Task: estimate the DFT-r2SCAN result for Zr6AgAu (space group I4/mmm).
Answer: heat of formation -0.2 eV per atom

Task: estimate the DFT-r2SCAN result for La₃Rh₂B₂N₃ (space group I4/mmm, no. 139).
Answer: heat of formation -1.3 eV per atom